PBE0-D3(BJ)//ωB97X-D3(BJ) run on gas-phase ion-pair formation e⁻ + Si(OtBu)2 → Si(OtBu)⁺ + OtBu⁻ + e⁻ (remark: not checked against measurements) finished: thermodynamic threshold energy at 0 K = 8.89 eV
DFT-LDA run on (Zn, Hf) co-doped layered hexagonal GaN with 8.33% Zn and 8.33% Hf on the cation sites, layers held flat, fully relaxed, single Ga40Zn4Hf4N48 SQS (remark: not checked against measurements) finished: energy relative to the wurtzite phase = 358.0 meV per formula unit
r2SCAN with semicore states run on a-InGaZnO (In:Ga:Zn = 3:1:1), O atom (bonded to 3 In and 1 Ga at 1.89 to 2.44 Å), non-defective cell, melt-quench realization 1 (remark: such values missed their lab check; a learned potential made the glass) finished: ¹⁷O QCC (C_Q) = 2.05 MHz
optB86b-vdW on r2SCAN geometries run on tungsten disilicide [I4/mmm], vacancy-mediated ruthenium diffusion, substituting for W, as a complex with a vacant W site (remark: not checked against measurements; an upper bound; activation energies built on it missed their lab check) finished: migration barrier within the (001) plane = 6.47 eV, upper bound on the migration barrier for three-dimensional diffusion = 8.04 eV, highest transition-state energy among the impurity hops, referenced to the ground-state impurity–vacancy complex = 4.80 eV
optB88-vdW//rev-vdW-DF2 run on decomposition of chemisorbed or physisorbed CHOH to surface-bound HCO and H on Al/Ni-terminated NiAl(110) (remark: the same calculation in rev-vdW-DF2 missed its lab check) finished: barrier height from the adsorbed reactant to the transition state = 0.63 eV
PBE0-D3(BJ)/SMD//B3LYP-D4 with no outer waters run on aqueous conversion of [Zn(C4H5NO4)(H2O)3] (octahedral, singlet, ligand bound by 1 amine N and 2 carboxyl O) to [Zn(C4H5NO4)(H2O)2] (square pyramidal, singlet, ligand bound by 1 amine N and 2 carboxyl O), balanced by liquid water; ligand, in any protonation state: L-aspartate (remark: not checked against measurements) finished: standard Gibbs free energy change at 25 °C = 3.9 kJ/mol
r2SCAN+rVV10//rev-vdW-DF2 run on reaction Al(CH3)3(g) + RuO4(g) → RuAl(s) + 3/2 C2H6(g) + 2 O2(g) (remark: this method missed its lab check, putting depositions too far uphill) finished: reaction energy (electronic) = 0.38 eV, reaction free energy at 200 °C with each gas at 1 bar = -0.23 eV, reaction free energy at 300 °C with each gas at 1 bar = -0.37 eV, reaction free energy at 400 °C with each gas at 1 bar = -0.51 eV
r2SCAN meta-GGA run on wurtzite AlN in which Hf replaces 2.08% of the cations and C replaces 2.08% of the anions, cell and ions relaxed to zero stress, one Al47HfCN47 SQS cell, single ferroelectric domain (remark: not checked against measurements) finished: elastic constant C11 = 399 GPa, elastic constant C12 = 141 GPa, elastic constant C13 = 106 GPa, elastic constant C33 = 368 GPa, elastic constant C44 = 123 GPa
r2SCAN with HSE06 band edges run on ZrSiO4 [I41/amd], Nb on Si's site, in the growth that favours it most, with chemical potentials relative to the elements of -1.35 eV for Nb and -2.27 eV for Si (remark: not converged with the cell's size; not checked against measurements) finished: formation energy in the +1 charge state with the Fermi level at the valence band maximum = -2.15 eV, formation energy in the 0 charge state with the Fermi level at the valence band maximum = 2.67 eV, formation energy in the -1 charge state with the Fermi level at the valence band maximum = 8.29 eV, defect formation enthalpy with the Fermi energy at midgap = 1.08 eV
r2SCAN meta-GGA run on a-InGaZnO (In:Ga:Zn = 1:3:6), Ga atom (neighbours O at 1.80, 1.84 and 1.93 Å; H at 1.60 Å; nearest metal Zn at 2.95 Å; 1.6 Å from the defect) at interstitial H (charge -1; as H on metal; nearest metals Ga at 1.6 Å, Zn at 1.9 Å, Zn at 2.6 Å, Ga at 2.7 Å and Ga at 3.1 Å) (remark: not checked against measurements; a learned potential made the glass; usually not the lowest form at this charge; without the cell's charged background, about 0.2 eV higher per unit of positive charge; with the core hole its sign may differ) finished: ΔEB(Ga 1s, initial state) with respect to the pristine-film Ga average = -0.06 eV, defect-induced initial-state shift in the Ga 1s binding energy of the same atom = -0.05 eV
r2SCAN+rVV10 run on α-cristobalite SiO2 cut along the (101) plane and hydroxylated to 4.9 Q³ Si–OH groups per nm², etch step (*O)TiF3 + HF(g) → *OH + TiF4(g) (HF breaking the last Ti-O back bond; once the site has reacted with 2 HF; Ti in place of the reacting Si atom; the site also has a dative bond to *OH), periodic slab with a lateral area of 1.63 nm² finished: Ti-F distance at the transition state (a bond that the reaction forms) = 2.36 Å, O-H distance at the transition state (a bond that the reaction forms) = 1.19 Å, fluorine–hydrogen separation in the transition state for the bond that breaks = 1.13 Å, Ti-O distance at the transition state (a bond that the reaction breaks, shortest of 3) = 2.14 Å, Ti-O distance at the transition state (a bond that the reaction breaks, longest of 3) = 2.40 Å
HSE06 on r2SCAN+rVV10 geometries run on wurtzite Al0.67Sc0.33N with Ga on 8.33% of the cation sites, (0001) film at -1% biaxial strain, one quasi-random Al28Sc16Ga4N48 cell, lowest unconstrained path found for polarization reversal in 48 formula units (remark: not checked against measurements) finished: activation barrier for ferroelectric switching = 68.5 meV per formula unit